First-principles data

Calculations on ZrS2 (space group P63mc) with HSE06 + SOC yield a undoped conductivity over relaxation time (900 K) of 0.00042 ×10¹⁸ per Ω m s.
Calculations on In3S6Sb (space group #11) with r2SCAN + SOC yield a undoped conductivity over relaxation time (best conducting, 900 K) of 0.00027 ×10¹⁸ per Ω m s, a undoped conductivity over relaxation time (second, 900 K) of 9.4e-05 ×10¹⁸ per Ω m s and a undoped conductivity over relaxation time (third, 900 K) of 8.9e-05 ×10¹⁸ per Ω m s.
With r2SCAN + SOC, we obtain for Ag2HgGeTe2S2 (space group C2) (remark: The undoped crystal's own electrons and holes change the coefficient by 10 μV/K or more up to 10¹⁹ per cm³ at 600 K and up to 10²⁰ at 900 K, and the second set's often at heavier doping and lower temperature too. Those values, of which some even have their sign reversed, hang on the gap, and on giving electrons and holes the same relaxation time. r2SCAN usually makes a gap too narrow. HSE06 gives these bands a gap of 0.75 eV) a undoped conductivity over relaxation time (best conducting, 300 K) of 0.0024 ×10¹⁸ per Ω m s, a undoped conductivity over relaxation time (best conducting, 600 K) of 0.17 ×10¹⁸ per Ω m s, a undoped conductivity over relaxation time (best conducting, 900 K) of 0.91 ×10¹⁸ per Ω m s, a undoped conductivity over relaxation time (second, 300 K) of 0.0021 ×10¹⁸ per Ω m s, a undoped conductivity over relaxation time (second, 600 K) of 0.15 ×10¹⁸ per Ω m s and a undoped conductivity over relaxation time (second, 900 K) of 0.80 ×10¹⁸ per Ω m s.
Calculations on Cu2Mg2Sb4Sr3 (space group #164) with r2SCAN + SOC (remark: The undoped crystal's own electrons and holes change the coefficient by 10 μV/K or more up to 10¹⁸ per cm³ at 600 K and up to 10¹⁹ at 900 K, and the second set's often at heavier doping and lower temperature too. Those values hang on the gap, and on giving electrons and holes the same relaxation time. r2SCAN usually makes a gap too narrow. HSE06 gives these bands a gap of 0.60 eV) yield a undoped conductivity over relaxation time (300 K) of 0.0031 ×10¹⁸ per Ω m s, a undoped conductivity over relaxation time (600 K) of 0.22 ×10¹⁸ per Ω m s and a undoped conductivity over relaxation time (900 K) of 1.1 ×10¹⁸ per Ω m s.
Calculations on MgCd4Se5 (space group I-4) with r2SCAN + SOC yield a undoped conductivity over relaxation time (a, 900 K) of 0.0011 ×10¹⁸ per Ω m s and a undoped conductivity over relaxation time (c, 900 K) of 0.0011 ×10¹⁸ per Ω m s.
Calculations on Cd2SSe (space group #122) with r2SCAN + SOC yield a undoped conductivity over relaxation time (a, 900 K) of 0.0029 ×10¹⁸ per Ω m s and a undoped conductivity over relaxation time (c, 900 K) of 0.0029 ×10¹⁸ per Ω m s.
With HSE06 + SOC, we obtain for rock salt lead polonide a undoped conductivity over relaxation time (300 K) of 15 ×10¹⁸ per Ω m s, a undoped conductivity over relaxation time (600 K) of 33 ×10¹⁸ per Ω m s and a undoped conductivity over relaxation time (900 K) of 54 ×10¹⁸ per Ω m s.
With HSE06 + SOC, we obtain for Ag2HgS3SeSn (space group #8) a undoped conductivity over relaxation time (600 K) of 0.0014 ×10¹⁸ per Ω m s and a undoped conductivity over relaxation time (900 K) of 0.041 ×10¹⁸ per Ω m s.
Calculations on Ba2ZrTaS6 (space group P21/c) with r2SCAN + SOC (remark: The undoped crystal's own electrons and holes change the coefficient by 10 μV/K or more up to 10²¹ per cm³ at 300 K, up to 10²¹ at 600 K and up to 10²¹ at 900 K, and the second set's often at heavier doping and lower temperature too. Those values, of which some even have their sign reversed, hang on the overlap, and on giving electrons and holes the same relaxation time. r2SCAN can close a real gap. HSE06 gives these bands no gap) yield a undoped conductivity over relaxation time (best conducting, 300 K) of 200 ×10¹⁸ per Ω m s, a undoped conductivity over relaxation time (best conducting, 600 K) of 200 ×10¹⁸ per Ω m s, a undoped conductivity over relaxation time (best conducting, 900 K) of 190 ×10¹⁸ per Ω m s, a undoped conductivity over relaxation time (second, 300 K) of 200 ×10¹⁸ per Ω m s, a undoped conductivity over relaxation time (second, 600 K) of 190 ×10¹⁸ per Ω m s and a undoped conductivity over relaxation time (second, 900 K) of 190 ×10¹⁸ per Ω m s.
Calculations on CuScHfSe4 (space group Imma) with HSE06 + SOC yield a undoped conductivity over relaxation time (300 K) of 0.00010 ×10¹⁸ per Ω m s, a undoped conductivity over relaxation time (600 K) of 0.029 ×10¹⁸ per Ω m s and a undoped conductivity over relaxation time (900 K) of 0.24 ×10¹⁸ per Ω m s.
With r2SCAN + SOC, we obtain for Ga4AlSb5 (space group R3m) (remark: The undoped crystal's own electrons and holes change the coefficient by 10 μV/K or more up to 10¹⁸ per cm³ at 600 K and up to 10¹⁹ at 900 K, and the second set's often at heavier doping and lower temperature too. Those values, of which some even have their sign reversed, hang on the gap, and on giving electrons and holes the same relaxation time. r2SCAN usually makes a gap too narrow. HSE06 gives these bands a gap of 0.76 eV) a undoped conductivity over relaxation time (a, 300 K) of 0.00031 ×10¹⁸ per Ω m s, a undoped conductivity over relaxation time (a, 600 K) of 0.047 ×10¹⁸ per Ω m s, a undoped conductivity over relaxation time (a, 900 K) of 0.38 ×10¹⁸ per Ω m s, a undoped conductivity over relaxation time (c, 300 K) of 0.00024 ×10¹⁸ per Ω m s, a undoped conductivity over relaxation time (c, 600 K) of 0.030 ×10¹⁸ per Ω m s and a undoped conductivity over relaxation time (c, 900 K) of 0.25 ×10¹⁸ per Ω m s.
With HSE06 + SOC, we obtain for AgBSe2 (space group P-1) a undoped conductivity over relaxation time (best conducting, 900 K) of 0.00040 ×10¹⁸ per Ω m s, a undoped conductivity over relaxation time (second, 900 K) of 0.00021 ×10¹⁸ per Ω m s and a undoped conductivity over relaxation time (third, 900 K) of 7.1e-05 ×10¹⁸ per Ω m s.
With r2SCAN + SOC, we obtain for C (space group R-3m) (remark: The undoped crystal's own electrons and holes change the coefficient by 10 μV/K or more up to 10²⁰ per cm³ at 300 K, up to 10²⁰ at 600 K and up to 10²⁰ at 900 K, and the second set's often at heavier doping and lower temperature too. Those values, of which some even have their sign reversed, hang on the overlap, and on giving electrons and holes the same relaxation time. r2SCAN can close a real gap. HSE06 gives these bands no gap) a undoped conductivity over relaxation time (a, 300 K) of 25 ×10¹⁸ per Ω m s, a undoped conductivity over relaxation time (a, 600 K) of 38 ×10¹⁸ per Ω m s, a undoped conductivity over relaxation time (a, 900 K) of 48 ×10¹⁸ per Ω m s, a undoped conductivity over relaxation time (c, 300 K) of 1.6 ×10¹⁸ per Ω m s, a undoped conductivity over relaxation time (c, 600 K) of 2.2 ×10¹⁸ per Ω m s and a undoped conductivity over relaxation time (c, 900 K) of 2.9 ×10¹⁸ per Ω m s.
With r2SCAN + SOC, we obtain for barium monogermanide (space group #63) (remark: The undoped crystal's own electrons and holes change the coefficient by 10 μV/K or more up to 10²⁰ per cm³ at 300 K, up to 10²¹ at 600 K and up to 10²¹ at 900 K, and the second set's often at heavier doping and lower temperature too. Those values, of which some even have their sign reversed, hang on the overlap, and on giving electrons and holes the same relaxation time. r2SCAN can close a real gap. HSE06 gives these bands no gap) a undoped conductivity over relaxation time (a, 300 K) of 63 ×10¹⁸ per Ω m s, a undoped conductivity over relaxation time (a, 600 K) of 64 ×10¹⁸ per Ω m s, a undoped conductivity over relaxation time (a, 900 K) of 66 ×10¹⁸ per Ω m s, a undoped conductivity over relaxation time (b, 300 K) of 14 ×10¹⁸ per Ω m s, a undoped conductivity over relaxation time (b, 600 K) of 16 ×10¹⁸ per Ω m s and a undoped conductivity over relaxation time (b, 900 K) of 18 ×10¹⁸ per Ω m s.
Calculations on Cu2GeHgS3Te (space group #8) with r2SCAN + SOC (remark: The undoped crystal's own electrons and holes change the coefficient by 10 μV/K or more up to 10¹⁸ per cm³ at 300 K, up to 10¹⁹ at 600 K and up to 10²⁰ at 900 K, and the second set's often at heavier doping and lower temperature too. Those values, of which some even have their sign reversed, hang on the gap, and on giving electrons and holes the same relaxation time. r2SCAN usually makes a gap too narrow. HSE06 gives these bands a gap of 0.80 eV) yield a undoped conductivity over relaxation time (third, 300 K) of 0.031 ×10¹⁸ per Ω m s, a undoped conductivity over relaxation time (third, 600 K) of 0.55 ×10¹⁸ per Ω m s and a undoped conductivity over relaxation time (third, 900 K) of 1.9 ×10¹⁸ per Ω m s.
Calculations on MgO3Pt (space group #161) with r2SCAN + SOC (remark: The undoped crystal's own electrons and holes change the coefficient by 10 μV/K or more up to 10¹⁸ per cm³ at 900 K, and the second set's often at heavier doping and lower temperature too. Those values hang on the gap, and on giving electrons and holes the same relaxation time. r2SCAN usually makes a gap too narrow. HSE06 gives these bands a gap of 2.71 eV) yield a undoped conductivity over relaxation time (a, 900 K) of 0.0023 ×10¹⁸ per Ω m s and a undoped conductivity over relaxation time (c, 900 K) of 0.0020 ×10¹⁸ per Ω m s.